* gallium and tantalum co-doped Hf₀.₅Zr₀.₅O₂, antipolar orthorhombic phase (Pbca), at 3.12% and 3.12% of cation sites, respectively, stress-free, one quasi-random Hf15Zr15GaTaO64 cell: PBEsol (remark: not checked against measurements) relative energy (polar Pca2_1 phase = 0) -10.1 meV per formula unit
* Al/Ce co-doped o-HfO₂ (nonpolar Pbcn, 12.5 cation% Al, 6.25 cation% Ce, 3.12% of O sites vacant for charge compensation), stress-free, one quasi-random Hf26Al4Ce2O62 cell: r²SCAN (remark: not checked against measurements) relative energy (polar Pca2_1 phase = 0) 13.6 meV per formula unit
* (Sc, Ta) co-doped monoclinic Hf₀.₅Zr₀.₅O₂ (P21/c) with 12.5% Sc and 12.5% Ta on the cation sites, stress-free, one quasi-random Hf12Zr12Sc4Ta4O64 cell: HSE06 on r²SCAN+rVV10 geometries (remark: not checked against measurements) relative energy (polar Pca2_1 phase = 0) -66.1 meV per formula unit
* antipolar Pbca phase of HfO₂ with 6.25% Ce substitution on the cation sublattice, stress-free, one quasi-random Hf30Ce2O64 cell: HSE06 on r²SCAN+rVV10 geometries (remark: not checked against measurements) relative energy (polar Pca2_1 phase = 0) -9.1 meV per formula unit
* (La, Ta) co-doped monoclinic Hf₀.₅Zr₀.₅O₂ (P21/c) with 12.5% La and 12.5% Ta on the cation sites, stress-free, one quasi-random Hf12Zr12La4Ta4O64 cell: PBEsol (remark: not checked against measurements; the polar phase is strongly distorted) relative energy (polar Pca2_1 phase = 0) -13.0 meV per formula unit
* monoclinic Hf₀.₅Zr₀.₅O₂ (P21/c) with 3.12% of its metal sites occupied by Ge and 3.12% of its O sites empty, the vacancies being uncompensated, stress-free, one quasi-random Zr16Hf15GeO62 cell: HSE06 on r²SCAN+rVV10 geometries (remark: not checked against measurements) relative energy (polar Pca2_1 phase = 0) -65.9 meV per formula unit
* (Gd, Ta) co-doped monoclinic Hf₀.₅Zr₀.₅O₂ (P21/c) with 12.5% Gd and 12.5% Ta on the cation sites, stress-free, one quasi-random Hf12Zr12Gd4Ta4O64 cell: LDA (remark: not checked against measurements) relative energy (polar Pca2_1 phase = 0) -23.1 meV per formula unit
* monoclinic (P21/c) ZrO2 with La on 12.5% of the cation sites and Ta on 12.5% of the cation sites, stress-free, one quasi-random Zr24La4Ta4O64 cell: PBEsol (remark: not checked against measurements; the polar phase is strongly distorted) relative energy (polar Pca2_1 phase = 0) -5.9 meV per formula unit
* antipolar orthorhombic (Pbca) ZrO2 with La on 6.25% of the cation sites and compensating vacancies on 1.56% of the O sites, with the dopants filling adjacent cation planes in turn, normal to the polar phase's b axis, stress-free, Zr30La2O63 cell: LDA (remark: not checked against measurements) relative energy (polar Pca2_1 phase = 0) -11.0 meV per formula unit
* Zr-doped orthorhombic Pbcn HfO₂ with 25% of cation sites doped, stress-free, one quasi-random Hf24Zr8O64 cell: LDA (remark: not checked against measurements) relative energy (polar Pca2_1 phase = 0) 134.0 meV per formula unit
* tetragonal (P42/nmc) ZrO2 with La on 6.25% of the cation sites, Ti on 3.12% of the cation sites and compensating vacancies on 1.56% of the O sites, stress-free, one quasi-random Zr29La2TiO63 cell: LDA (remark: the same calculation in r2SCAN+rVV10 missed its lab check) relative energy (polar Pca2_1 phase = 0) -25.8 meV per formula unit
* antipolar orthorhombic (Pbca) Hf0.5Zr0.5O2 with Ca on 6.25% of the cation sites and Nb on 12.5% of the cation sites, stress-free, one quasi-random Hf13Zr13Nb4Ca2O64 cell: r²SCAN+rVV10 (remark: not checked against measurements) relative energy (polar Pca2_1 phase = 0) -15.3 meV per formula unit
* tetragonal (P42/nmc) HfO₂ co-doped with Y on 6.25% and Ce on 3.12% of the cation sites, with compensating vacancies on 1.56% of the O sites, stress-free, one quasi-random Hf29Y2CeO63 cell: PBEsol (remark: the same calculation in r2SCAN+rVV10 missed its lab check) relative energy (polar Pca2_1 phase = 0) 30.2 meV per formula unit
* monoclinic P21/c ZrO₂ doped with 6.25% Ge on the cation sites, stress-free, one quasi-random Zr30Ge2O64 cell: r²SCAN+rVV10 (remark: not checked against measurements) relative energy (polar Pca2_1 phase = 0) -28.2 meV per formula unit
* antipolar orthorhombic (Pbca) Hf₀.₅Zr₀.₅O₂ doped with 18.8 cat.% Gd, charge-compensated by oxygen vacancies on 4.69% of the O sites, stress-free, one quasi-random Hf13Zr13Gd6O61 cell: HSE06 on r²SCAN+rVV10 geometries (remark: not checked against measurements; the polar phase is strongly distorted; a more distorted form of the stress-free polar phase is lower; the antipolar phase is strongly distorted; a more distorted form of the stress-free antipolar phase is lower) relative energy (polar Pca2_1 phase = 0) -27.5 meV per formula unit
* antipolar orthorhombic (Pbca) Hf₀.₅Zr₀.₅O₂ doped with 3.12 cat.% Be, charge-compensated by oxygen vacancies on 1.56% of the O sites, stress-free, one quasi-random Zr16Hf15BeO63 cell: r²SCAN+rVV10 (remark: not checked against measurements) relative energy (polar Pca2_1 phase = 0) -6.7 meV per formula unit
* gadolinium and tantalum co-doped Hf₀.₅Zr₀.₅O₂, antipolar orthorhombic phase (Pbca), at 3.12% and 3.12% of cation sites, respectively, stress-free, one quasi-random Hf15Zr15GdTaO64 cell: r²SCAN (remark: not checked against measurements) relative energy (polar Pca2_1 phase = 0) -13.1 meV per formula unit
* tetragonal (P42/nmc) Hf0.25Zr0.75O2, stress-free, one quasi-random Zr24Hf8O64 cell: r²SCAN+rVV10 (remark: this method missed its lab check) relative energy (polar Pca2_1 phase = 0) 40.3 meV per formula unit
* monoclinic ZrO₂, space group P21/c, doped with manganese (3.12% of cation sites) and containing 1.56% compensating oxygen vacancies, stress-free, one quasi-random Zr31MnO63 cell: HSE06 on r²SCAN+rVV10 geometries (remark: not checked against measurements) relative energy (polar Pca2_1 phase = 0) -59.5 meV per formula unit
* tetragonal (P42/nmc) Hf₀.₅Zr₀.₅O₂:Nb,N with Nb at a cation-site fraction of 6.25% and N at an anion-site fraction of 3.12%, stress-free, one quasi-random Hf15Zr15Nb2O62N2 cell: r²SCAN+rVV10 (remark: this method missed its lab check) relative energy (polar Pca2_1 phase = 0) 45.1 meV per formula unit
* tetragonal (P42/nmc) HfO2 with Bi on 6.25% of the cation sites and compensating vacancies on 1.56% of the O sites, stress-free, one quasi-random Hf30Bi2O63 cell: PBEsol (remark: the same calculation in r2SCAN+rVV10 missed its lab check; the tetragonal cell is distorted, and is tetragonal only on average) relative energy (polar Pca2_1 phase = 0) 38.2 meV per formula unit
* monoclinic P21/c HfO₂ doped with 6.25% Te on the cation sites, stress-free, one quasi-random Hf30Te2O64 cell: r²SCAN+rVV10 (remark: not checked against measurements) relative energy (polar Pca2_1 phase = 0) -44.7 meV per formula unit
* (Y, Nb) co-doped monoclinic ZrO₂ (P21/c) with 12.5% Y and 12.5% Nb on the cation sites, stress-free, one quasi-random Zr24Y4Nb4O64 cell: r²SCAN+rVV10 (remark: not checked against measurements) relative energy (polar Pca2_1 phase = 0) -15.8 meV per formula unit
* monoclinic ZrO₂, space group P21/c, doped with aluminum (6.25% of cation sites) and containing 1.56% compensating oxygen vacancies, stress-free, one quasi-random Zr30Al2O63 cell: r²SCAN (remark: not checked against measurements) relative energy (polar Pca2_1 phase = 0) -43.3 meV per formula unit
* antipolar orthorhombic (Pbca) HfO₂ doped with 6.25 cat.% Gd, charge-compensated by oxygen vacancies on 1.56% of the O sites, stress-free, one quasi-random Hf30Gd2O63 cell: HSE06 on r²SCAN+rVV10 geometries (remark: not checked against measurements) relative energy (polar Pca2_1 phase = 0) -10.0 meV per formula unit
* tetragonal (P42/nmc) ZrO2 with Al on 6.25% of the cation sites, Ce on 3.12% of the cation sites and compensating vacancies on 1.56% of the O sites, stress-free, one quasi-random Zr29Al2CeO63 cell: r²SCAN (remark: the same calculation in r2SCAN+rVV10 missed its lab check) relative energy (polar Pca2_1 phase = 0) -29.8 meV per formula unit
* monoclinic HfO₂, space group P21/c, doped with lead (3.12% of cation sites) and containing 1.56% compensating oxygen vacancies, stress-free, one quasi-random Hf31PbO63 cell: PBEsol (remark: not checked against measurements) relative energy (polar Pca2_1 phase = 0) -45.2 meV per formula unit
* antipolar Pbca Hf₀.₅Zr₀.₅O₂ co-doped with 6.25% Ga on the cation sublattice and 3.12% F on the anion sublattice, stress-free, one quasi-random Hf15Zr15Ga2O62F2 cell: PBEsol (remark: not checked against measurements) relative energy (polar Pca2_1 phase = 0) -1.0 meV per formula unit
* antipolar orthorhombic (Pbca) Hf₀.₅Zr₀.₅O₂ doped with 18.8 cat.% Er, charge-compensated by oxygen vacancies on 4.69% of the O sites, stress-free, one quasi-random Hf13Zr13Er6O61 cell: LDA (remark: not checked against measurements; the polar phase is strongly distorted; a more distorted form of the stress-free polar phase is lower; the antipolar phase is strongly distorted; a more distorted form of the stress-free antipolar phase is lower) relative energy (polar Pca2_1 phase = 0) -19.5 meV per formula unit
* lanthanum and tantalum co-doped HfO₂, antipolar orthorhombic phase (Pbca), at 12.5% and 12.5% of cation sites, respectively, stress-free, one quasi-random Hf24La4Ta4O64 cell: r²SCAN+rVV10 (remark: not checked against measurements; the polar phase is strongly distorted) relative energy (polar Pca2_1 phase = 0) -9.5 meV per formula unit
* tetragonal (P42/nmc) ZrO₂ co-doped with La on 3.12% and Gd on 3.12% of the cation sites, with compensating vacancies on 1.56% of the O sites, stress-free, one quasi-random Zr30LaGdO63 cell: r²SCAN (remark: the same calculation in r2SCAN+rVV10 missed its lab check) relative energy (polar Pca2_1 phase = 0) 4.5 meV per formula unit
* nonpolar orthorhombic Pbcn polymorph of HfO₂ at cation fractions of 6.25% Sc and 6.25% Nb, stress-free, one quasi-random Hf28Sc2Nb2O64 cell: HSE06 on r²SCAN+rVV10 geometries (remark: not checked against measurements) relative energy (polar Pca2_1 phase = 0) -14.6 meV per formula unit